Task: estimate the HISS result for iron substituting for palladium (FePd) in Pd-In compound Pd2In3 in P-3m1, no. 164 (substitution level 1/12) (remark: doubtful).
Answer: density of states within about 0.4 eV of the Fermi level 0.238 states/eV per atom

Task: estimate the HSE06 hybrid DFT result for Mg substituting for Zn (10-fold site) in LaNi4Zn8 in C2/m (1 in 16).
Answer: density of states within about 0.4 eV of the Fermi level 0.428 states/eV per atom

Task: estimate the r²SCAN+SOC result for a (110)-oriented surface of Ti-W-Zn compound Ti3W2Zn in P4/mmm, no. 123 (film thickness 4.5 Å).
Answer: density of states within about 0.2 eV of the Fermi level 1.422 states/eV per atom

Task: estimate the DFT (PBEsol) result for lead substituting for yttrium (PbY) in YScCu2O2Se2 in P4mm, no. 99 (substitution level 1/4).
Answer: substitution energy 5.58 eV

Task: estimate the r2SCAN meta-GGA result for chlorine substituting for sulfur (ClS) (site 2 of 8) in ordered AgCd0.5Zn1.5GaS4 in P1, no. 1 (substitution level 1/16).
Answer: calculated widest gap near the Fermi level 1.218 eV and calculated gap between filled and empty levels 0.155 eV

Q: What does PBEsol+DMFT give for the iron palladium platinum telluride Fe2PdPtTe8 in C2/m, no. 12?
A: The largest lasting moment of a d shell in the paramagnet is 0.752 μB, the largest instantaneous moment of a d shell is 1.758 μB and the mass enhancement of the quasiparticles is 1.570.

Task: estimate the DFT (PBEsol) result for a (100)-oriented surface of Ba-Ag-Ga-Sn compound BaAg2GaSn in P4/nmm, no. 129 (film thickness 9.5 Å).
Answer: work function 3.54 eV

Task: estimate the HSE06 hybrid DFT result for the (10-10) surface of RhNiP in P-62m (5.1 Å film).
Answer: work function 4.93 eV

Q: What does HSE06 hybrid DFT give for ruthenium substituting for zinc (RuZn) in CZTS in I-42m, no. 121 (substitution level 1/5) (remark: doubtful: it includes the strain energy of another functional's geometry)?
A: The substitution energy is 3.40 eV.

Q: What does SevenNet-l3i5 (machine-learned potential) give for the chromium cobalt iridium carbide Cr2CoIrC in C2/m, no. 12?
A: The formation energy is -0.10 eV/atom.

Q: What does HSE06 hybrid DFT give for MgAg2Sn in P4/mmm?
A: The density of states within about 0.4 eV of the Fermi level is 0.249 states/eV per atom.

Task: estimate the DFT (PBEsol) result for a (100)-oriented surface of calcium cobalt arsenide CaCo2As2 in P4/nmm, no. 129 (film thickness 8.1 Å).
Answer: net magnetic moment 0.00 μB/atom

Q: What does MACE-MPA-0 (machine-learned potential) give for Ti3Co2IrRh3Al3 in Imm2 (remark: doubtful: it relaxed to a cell whose proportions differ from the given one's by over 8%)?
A: The bulk modulus is 207 GPa.

Task: estimate the DFT (PBEsol) result for GaAl2PSb2 (100) in Imm2, no. 44 (film thickness 4.2 Å).
Answer: ionization energy 5.31 eV

Task: estimate the DFT (PBEsol) result for neutral platinum on the lanthanum site (PtLa) (next to 3 Pt) in La-Ir-Pt compound La8IrPt5 in I-4, no. 82 (28-atom cell, μi = μi(pure element)).
Answer: formation energy 0.81 eV

Q: What does SOGGA give for indium substituting for titanium (InTi) in B11 TiAg (substitution level 1/16) (remark: doubtful: it includes the strain energy of another functional's geometry)?
A: The substitution energy is 0.15 eV.